First-principles data

When H loss from cyclo[CCH(O)CH2CH2CHCH]* to the surface, giving cyclo[CCH(O)CH2CHCHCH]* + H*, on Ru(10-11) is calculated with r²SCAN+rVV10//rev-vdW-DF2 (remark: not checked against measurements), the energy of reaction with all species adsorbed separately is -0.50 eV.
We ran r²SCAN with HSE06 band edges + a hydrogenic model with r²SCAN's band mass on bismuth at the zinc position (BiZn) in zinc orthostannate (Zn2SnO4) (P4122, tetragonal) (substituting at Wyckoff site 4c with 4 O around it at a mean 1.99 Å, best-case growth environment for doping, Bi at 0 eV and Zn at -1.03 eV versus their elemental reservoirs) (remark: not checked against measurements) and found that its defect formation energy of the 0 charge state for E_F at the valence band edge is 1.70 eV.
When the gas-phase dissociative ionization e⁻ + AlMe(OEt) → Al(OEt) + CH3⁺ + 2 e⁻ is calculated with B2GP-PLYP-D3(BJ)//ωB97X-D3(BJ) (remark: not checked against measurements), the minimum energy thermochemically required for the reaction at 0 K is 11.12 eV.
We ran HSE06 on a Si vacancy close to the SiO2/4H-SiC interface, SiO2 covering both polar faces of the 4H-SiC (in 4H-SiC, 3.2 Å from interface 1 on the Si face (0001) facing SiO2, bonded to 4 C) (remark: one site in one model; the defect moves or rebonds away from this site; this method missed its lab check) and found that its C-13 Fermi-contact coupling constant of the atom with the highest spin density, charge state +1 is 123.2 MHz.
We ran binary-encounter-Bethe (BEB) theory on Hartree-Fock orbitals with an ωB97M-V threshold on gaseous VOF2 (name: difluorooxovanadium) (remark: not checked against measurements; its ionization threshold is unsure; Hartree-Fock's electronic state may differ from DFT's) and found that its electron-impact TICS at 100 eV is 5.81 Å², its electron-impact TICS at 200 eV is 5.46 Å², its electron-impact TICS at 500 eV is 3.68 Å² and its electron-impact TICS at 1000 eV is 2.36 Å².
When Ni5Al3 (Cmmm, orthorhombic) (Al content 0.2 at.% above stoichiometry, b axis longer than a) is calculated with PBEsol + transition-state theory with r²SCAN vibrations (remark: the same calculation in r2SCAN missed its lab check on diffusion in compounds; a lower path may exist), the Arrhenius activation energy of the c-axis mass-transport diffusion coefficient of Ni (not the tracer coefficient) at 300 °C is 2.75 eV, the log10 of the mass-transport (non-tracer) diffusion coefficient of Ni along the c axis in cm²/s at 100 °C is -39.0, the log10 of the mass-transport (non-tracer) diffusion coefficient of Ni along the c axis in cm²/s at 300 °C is -26.1 and the log10 of the mass-transport (non-tracer) diffusion coefficient of Ni along the c axis in cm²/s at 400 °C is -22.5.
We ran TASK on r²SCAN geometries on the deformation-type intrinsic stacking fault (I2) on (0001) in cadmium selenide (CdSe) (P63mc, hexagonal) (periodic images 50 Å apart) (remark: not checked against measurements) and found that its calculated BGN is 0.021 eV, its valence band edge shift with respect to the perfect crystal is 0.004 eV and its ΔE_c relative to the perfect crystal (positive = higher in energy) is -0.017 eV.
When the Σ5 (210)[001] symmetric tilt grain boundary in CsCl-type NiAl containing interstitial C (site of lowest segregation energy, one solute atom per 0.73 nm²) is calculated with r2SCAN, the d_min(C-Ni) at the C solute is 2.03 Å, the d_min(C-Al) at the C solute is 2.12 Å, the Bader charge of solute C is -1.83 e and the C solute Voronoi volume is 7.7 Å^3.
When the reaction RuO4 → RuO3* + O* at a full inhibitor layer of aniline (bound by aniline → C6H6N* + ½ H2; 5.4 per nm²) on clean (111) facet of Cu (in-plane cell area 1.48 nm²) is calculated with rev-vdW-DF2//r²SCAN+rVV10 (remark: not checked against measurements; the top may be a constrained point on the way into the layer), the ΔE_TS (vs. separated reactants) is 3.33 eV and the E_TS(inhibited) − E_TS(uninhibited), each at its best site is 5.13 eV.
We ran PBE0-D3(BJ) on gaseous Al(acac)I2 (acac: acetylacetonate) and found that its d(Al-O), central atom to ligand is 1.801 Å, its d(Al-I), central atom to ligand is 2.486 Å, its intrinsic atomic orbital (IAO) charge on the central Al is 0.86 e and its q(Al) from Bader analysis, central atom is 2.39 e.
We ran r²SCAN-D4//ωB97X-D3(BJ) on the gas-phase dissociative electron attachment e⁻ + TaCl4(StBu) → TaCl4 + StBu⁻ (remark: not checked against measurements) and found that its minimum energy thermochemically required for the reaction at 0 K is 0.84 eV.
When an O atom (bonded to 2 In and 1 Ga at 1.84 to 2.11 Å) in amorphous form of InGaZnO4 (quenched sample no. 4, free of defects) is calculated with r2SCAN (remark: such values missed their lab check; a learned potential made the glass), the ¹⁷O quadrupolar coupling constant C_Q is 5.46 MHz and the asymmetry η_Q of the quadrupole coupling tensor is 0.25.
When the splitting of adsorbed SiCl3N(C(CH3)(NCH3))(CH3) into surface-bound SiCl3 and N,N'-dimethylacetamidinate fragments on the CoSi2(111) face terminated by silicon (Me-amd: N,N'-dimethylacetamidinate) is calculated with harmonic transition-state theory on optB88-vdW//rev-vdW-DF2 (remark: the same calculation in rev-vdW-DF2 missed its lab check on barriers; only an estimate, as no saddle converged), the log10(k_rev/s⁻¹) at 300 °C, per site at unit coverages is -3.8 and the log₁₀ of the surface reaction probability per collision from the gas phase at 300 °C is -6.6.
When an isolated neutral P–Bi atom pair (lowest state found, impact parameter b = 0, vs. E_cm) is calculated with scalar-relativistic r²SCAN (remark: not checked against measurements), the apsis of the collision at 300 eV is 0.853 Å, the apsis of the collision at 1000 eV is 0.608 Å and the apsis of the collision at 3000 eV is 0.4223 Å.
When a loss peak (mostly the symmetric N-H stretch of NH2 bonded to Si) in the infrared difference spectrum (after less before, reacting groups only, field normal to the surface, 20 cm-1 line width) of the step N-H* + MoO2Cl2 → N-MoO2Cl* + HCl on Si(100)-(2×1) with coadsorbed NH2 and H (one pair per dimer, all NH2 along one edge of the dimer row) (1.2 nm² per periodic cell) is calculated with r²SCAN+rVV10 (remark: not checked against measurements; this method's intensities are noisy on Si and Ge, and weak ones by twofold or more; the product may have lower forms), the IR intensity loss per cell (equivalent single line of the same peak height) is 10 km/mol.
When an O atom (neighbours Ga at 1.89 Å (which has 5 O), Ga at 1.90 Å (4 O), Ga at 1.93 Å (4 O); 3.84 Å from the defect) at an O vacancy (charge +2; the missing O was bonded to 3 Ga; nearest metals Ga at 1.7 Å, Ga at 2.0 Å, Ga at 2.0 Å, Ga at 3.0 Å and Ga at 3.5 Å) in amorphous form of Ga2O3 is calculated with r2SCAN (remark: not checked against measurements; a learned potential made the glass; includes a lasting rearrangement of the glass; without the cell's charged background, about 0.2 eV higher per unit of positive charge; with the core hole its sign may differ), the ΔE_B(O 1s, initial state) with respect to the pristine-film O average is 0.67 eV and the initial-state O 1s core-level binding energy shift relative to the same atom in the defect-free structure is 0.86 eV.
When a van der Waals stack of two identically oriented H-MoTe2 monolayers arranged as AbA BcB (strain: +2% biaxial, stacking order: bottom → top, anions: uppercase) is calculated with r²SCAN+rVV10 (remark: not checked against measurements), the electron transfer from the bottom layer to the top layer is 1.88 ×10¹² cm⁻².
We ran HSE06 ΔSCF on r²SCAN+rVV10 geometries on an O atom (in ClOS; bonded to S, and to Hf of the surface) of reacted SOCl2 (split into ClO2S (with O from the slab, on Hf) and Cl (on Hf)) on amorphous HfO2 with 6.7 OH per nm² (coverage 0.84 per nm²) (remark: its lab check passed, but had no case like this; one small patch, and a learned potential made the glass; other products may be lower) and found that its O 1s XPS peak position on a binding-energy scale zeroed at the adsorbate-free surface's vacuum level and calibrated with one measured line is 536.41 eV and its O 1s binding energy shift relative to the substrate peak is 2.06 eV.
We ran PBEsol ΔSCF on r²SCAN+rVV10 geometries on a B atom (in BCl2; bonded to 2 Cl, and to O of the surface) of reacted BCl3 (split into BCl2 (on O) and Cl (on Al)) on amorphous Al2O3 surface at a coverage of 7.2 F atoms per nm² (areal coverage of 0.90 per square nanometer) (remark: not checked against measurements; one small patch, and a learned potential made the glass; the surface is metastable, as it has a lower form; other products may be lower) and found that its boron 1s core-electron binding energy shift (ΔCEBE) from B bonded to 3 Cl in gaseous BCl3 is -0.80 eV.
We ran B2GP-PLYP-D3(BJ)//ωB97X-D3(BJ) on the gas-phase ion-pair formation e⁻ + ZnMe(NEt2) → Zn(NEt2)⁺ + CH3⁻ + e⁻ (remark: not checked against measurements) and found that its minimum energy thermochemically required for the reaction at 0 K is 10.35 eV.
When an ordered monolayer of the alkyne C14H26 (R-C≡CH → RCC* + ½ H2, R = dodecyl) on clean Co(0001) single-crystal surface (packing density 5.44 molecules/nm², 2 per supercell) is calculated with r²SCAN+rVV10 on rev-vdW-DF2 geometries (remark: this kind of calculation missed its lab check; such changes were mostly too negative), the work function shift relative to the uncoated surface is -1.49 eV.
We ran r2SCAN on h-BN-like GaN with 16.7% Gd substitution on the cation sublattice, layers constrained to be planar (relaxed lattice parameters and positions (zero stress), one Ga40Gd8N48 SQS, no configurational averaging) (remark: not checked against measurements) and found that its a lattice parameter is 3.424 Å and its lattice constant c is 4.854 Å.
We ran PBEsol on the band of the bend of CH bonded to two C and Ru (mixed with the C-C stretch of CH bonded to two C and Ru; the 4th highest in wavenumber of 5 such; 2 modes per cell) at the reacting site after the step O-H* + Ru(EtCp)(dmpd) → O-Ru(EtCp)* + Hdmpd (dmpd = 2,4-dimethylpentadienyl) on α-cristobalite SiO2(101) with 4.9 single silanols per nm² (1.6 nm² cell) (remark: not checked against measurements; the product may have lower forms; rough, from few k-points) and found that its integrated IR absorption intensity per cell, summed over both in-plane polarisations is 35 km/mol.
When the recoil ejection of Br from the surface of initially clean Mo(110) with 4.8 Br atoms added per nm² (Br knocked outward at 0° to the surface normal, no atom higher, 3 Br-Mo bonds to the substrate, 0.84 nm² supercell at 0 K) is calculated with r²SCAN molecular dynamics (remark: not checked against measurements), the estimated outward kinetic energy of the ejected Br atom after a recoil of 6.025 eV is 1.83 eV.
When the aqueous cleavage of the Si-F bond of Si(OSiH3)(OH)2-F (a cluster model of fluorinated SiO2) by water (3 further explicit waters, in pure water, associative path) is calculated with ωB97M-V/SMD//B3LYP-D4 (remark: this method missed its lab check), the gas-phase electronic term ΔE‡_gas of the Gibbs energy of activation at 25 °C is 15.6 kJ/mol, the continuum solvation component of the Gibbs free energy barrier at 25 °C is 2.5 kJ/mol, the zero-point component ΔE_ZPE of the Gibbs activation energy at 25 °C is 6.3 kJ/mol, the thermal enthalpy contribution to the Gibbs free energy of activation at 25 °C is -4.6 kJ/mol and the −TΔS contribution to ΔG‡ at 25 °C is 53.2 kJ/mol.
We ran r²SCAN+rVV10 on the reaction Si-O + HCl → Si-Cl + H-O of one molecule with one Si-O bond in phosphosilicate glass (PSG) with P:Si = 1:8 (Si32P4O74 model) (single reaction site picked for a low TS: breaking bond 1.63 Å, first shell of attacked Si 4 O, first shell of leaving O 2 Si, angle at leaving atom 137°) (remark: this method missed its lab check on reaction energies; the glass is a bond-switching model) and found that its ΔE_rxn (vs. free molecule + empty glass, negative = favourable) is 0.45 eV.
When O-deficient orthorhombic Pca2_1 Hf0.5Zr0.5O2 with uncompensated vacancies on 4.69% of the O sites (relaxed lattice parameters and positions (zero stress), one Hf16Zr16O61 SQS, no configurational averaging) is calculated with r²SCAN+rVV10 (remark: not checked against measurements), the B_H is 206 GPa and the G_VRH is 110 GPa.
We ran rev-vdW-DF2//r²SCAN+rVV10 on the reaction Sn(HCOO)2* + 2 F* → Sn vacancy + SnF2(HCOO)2(g) at a top Sn atom (originally bonded to 5 O and 1 F) on fluorinated rutile SnO2(110) (9.3 F/nm²) (1.29 nm² slab cell) (remark: not checked against measurements; a state may be metastable; sensitive to the slab's thickness) and found that its energy change on desorption of the etch product is 3.31 eV.
When the jump of one host Si atom into a neighboring Si vacancy in Mo5Si3 (I4/mcm) (2.45 Å jump with fractional vector 0, 0, -0.5, from the 4a Si site to an equivalent one) is calculated with RPBE (remark: not checked against measurements), the migration barrier is 0.84 eV.
We ran ωB97M-V//PBE0-D3(BJ) on the gas-phase reaction Mg(thd)2 + HF → MgF(thd) + Hthd (thd: 2,2,6,6-tetramethyl-3,5-heptanedionato) (remark: not checked against measurements) and found that its ΔH(298 K) of reaction is 71.8 kJ/mol, its ΔG_r at 298 K and 1 bar is 53 kJ/mol, its ΔG_r at 500 K and 1 bar is 39 kJ/mol and its ΔG_r at 700 K and 1 bar is 25 kJ/mol.
We ran LAK on r²SCAN+rVV10 geometries on Se-site-doped 2H-WSe2 (P63/mmc) with an atomic ratio As/(Se + As) of 1.56% (5.0×10²⁰ cm⁻³) (layered bulk crystal, periodic neutral dopants, pristine r2SCAN+rVV10 cell, no SOC) (remark: the same calculation in HSE06 missed its lab check) and found that its plasma effective mass of holes (undoped host, rigid bands, same carrier density) is 0.837 mₑ and its unscreened ħω_p (undoped host, rigid bands, same hole concentration) is 0.911 eV.
When a fully strained (unrelaxed in-plane) epitaxial Ti layer on Pd(100) is calculated with rev-vdW-DF2 (remark: the same calculation in r2SCAN+rVV10 missed its lab check on wetting), the formation energy per atom of monolayer 1 relative to the unstrained bulk metal (negative = wetting) is -0.44 eV, the energy per atom to add ML 2, referenced to strain-free bulk metal is -0.34 eV, the energy per atom to add ML 3, referenced to strain-free bulk metal is 0.09 eV, the difference in surface energy between the 1 ML-covered and clean substrate, film atoms referenced to the bulk metal is -0.93 J m-2, the E_b per atom at 1 ML vs. free atoms (positive = bound) is 5.83 eV and the first-monolayer subsurface energy relative to the surface overlayer, per atom (negative if burial is favoured) is -1.43 eV.